Simulation summary

Crystal & Space group & Functional & Computed bandgap energy [eV] \\
\hline
TiW2CN2 & Cm, no. 8 & HSEsol & 0.00 \\